Simulation summary

We ran HSE06//r²SCAN+rVV10 on the reaction O(g) → O(surface) on initially clean Ge(100)-p(2×2) with buckled dimers after adsorption of 3.1 O atoms per nm² (simulation cell with a 1.28 nm² cross-section parallel to the surface) (remark: r2SCAN+rVV10 missed its lab check on metals; a rebuilt layer, which a real surface needn't reach) and found that its integral reaction energy at this coverage, averaged from zero coverage is -5.15 eV.
When AlMe3 adsorbed on bare bixbyite Y2O3(111) (coverage 0.52 per nm², intact) is calculated with ωB97M-V//r²SCAN+rVV10 (remark: not checked against measurements), the ΔE_ads relative to ½ Al2(CH3)6(g) is -2.47 eV.
When a Ga atom (neighbours O at 1.82, 1.84 and 1.86 Å; nearest metal Zn at 3.13 Å; 1.84 Å from the defect) with the most spin in its sphere at an O vacancy (charge +1; the missing O was bonded to 1 Ga and 2 Zn; nearest metals Ga at 1.8 Å, Zn at 2.0 Å, Zn at 2.2 Å, Zn at 3.0 Å and Ga at 3.6 Å) in low-density a-InGaZnO4 (ρ = 5.24 g/cm³) is calculated with r2SCAN (remark: a learned potential made the glass; this form is never the stable one in HSE06), the s contribution to the local spin moment in the PAW sphere is 0.070 electrons, the p-projected spin density integrated over the atomic PAW sphere is 0.080 electrons and the d-orbital spin population in the atom's PAW sphere is 0.011 electrons.
When a silicon vacancy defect in alpha-quartz silicon(IV) oxide (P3221, No. 154) (net spin moment: 0 μB for charge -2, 1 μB for charge -3) is calculated with HSE06 (remark: a lower electronic state was found; an unsure charge correction; one vibration describes it poorly; from an extrapolated curve; such barriers missed their lab check, and real ones can be far lower), the Marcus barrier height for electron trapping at the defect with charge -2 is 0.12 eV.
We ran r²SCAN+rVV10 on a Cl atom (bonded to 3 Ru of the surface) of the adsorbed product of the step MoOCl4 → MoOCl3* + Cl* on clean Ru(0001) surface (coverage = 0.99/nm2) (remark: the product may have lower forms) and found that its shortest Cl–Ru bond length to the surface is 2.46 Å, its d_max(Cl–Ru) to the surface is 2.49 Å and its height relative to the topmost heavy atom of the surface before adsorption is 1.9 Å.
When the gas-phase dissociative ionization e⁻ + nBu → nPr⁺ (rearranged) + CH2 + 2 e⁻ (parent molecule: butyl radical) is calculated with r²SCAN-D4//ωB97X-D3(BJ) (remark: not checked against measurements), the 0 K thermochemical limit for the reaction is 11.19 eV.
We ran r2SCAN on Rh7Mg4P6 (Im-3m, No. 229) (r2SCAN-relaxed structure) and found that its product of bulk resistivity and electron mean free path, ρ₀λ, for constant mean free path is 30.3 ×10⁻¹⁶ Ω m².
When an isolated pair of neutral Cl and Hf atoms (lowest electronic state found, classical scattering by the repulsive part of the potential, Cl striking Hf at rest, by laboratory energy) is calculated with scalar-relativistic r²SCAN (remark: not checked against measurements), the nuclear stopping cross-section εn at an incident energy of 120 eV is 137 eV Å², the nuclear stopping cross-section εn at an incident energy of 360 eV is 252 eV Å², the nuclear stopping cross-section εn at an incident energy of 1199 eV is 444 eV Å² and the nuclear stopping cross-section εn at an incident energy of 3596 eV is 688 eV Å².
When the gas-phase dissociative ionization e⁻ + GaMe2(CH2tBu) → GaMe2 + CH2tBu⁺ (rearranged) + 2 e⁻ is calculated with r²SCAN-D4//ωB97X-D3(BJ) (remark: not checked against measurements), the 0 K thermochemical limit for the reaction is 9.32 eV.
When an O atom (neighbours Ga at 1.81 Å (which has 4 O), Ga at 1.81 Å (4 O); 2.89 Å from the defect) at an O vacancy (charge 0; the missing O was bonded to 3 Ga; nearest metals Ga at 1.4 Å, Ga at 1.5 Å, Ga at 2.3 Å, Ga at 3.2 Å and Ga at 3.6 Å) in Ga2O3 (amorphous) is calculated with r²SCAN ΔSCF (remark: not checked against measurements; a learned potential made the glass), the O 1s binding energy relative to the average for oxygen in the defect-free film is -0.80 eV.
When the second transition state in the aqueous cleavage of the Si-O bond of Si(OH)3-OC2H5 (a cluster model of deposited SiO2) by F⁻ (3 further explicit waters, etchant at 1 mol/L, associative path; at this point: Si-O breaks and 2 H transfers) is calculated with B3LYP-D4/C-PCM, the distance between the central Si and the leaving O is 2.184 Å and the magnitude of the imaginary vibrational frequency is 134 cm^-1.
When an Al atom (bonded to 4 O at 1.77 to 1.79 Å; 3.2 Å into the amorphous Al2O3 from the electrode's outer plane) in a stack of amorphous Al2O3 between Mo(110) electrodes with 6.2 more O per nm² is calculated with PBEsol ΔSCF on r²SCAN geometries (remark: atoms' shifts narrowly missed their lab check; one small model of the interface; the stack has a lower, rebuilt form; the oxide's binding energies are probably too high), the Al 2p core-electron binding energy (CEBE) from the Fermi level, with one-line calibration to experiment is 75.50 eV.